1. clean Ru(0001), surface Ru atom (bonded to 9 Ru, and to Cl and Si of the adsorbate; level with the adsorbate-free surface's top heavy atom) beside reacted SiCl4 (split into Cl3Si (on Ru) and Cl (on Ru)), surface coverage 0.99 nm⁻²: r2SCAN ΔSCF on r2SCAN+rVV10 geometries (remark: its lab check passed, but had no case like this; other products may be lower) Ru 3d5/2 binding energy (referenced to the Fermi level, calibrated to one measured line) 279.76 eV, ΔBE(Ru 3d5/2) vs. the substrate peak -0.24 eV, initial-state component of the Ru 3d5/2 binding energy shift with respect to the substrate line -0.20 eV, final-state contribution to the Ru 3d5/2 core-level shift relative to the substrate peak -0.04 eV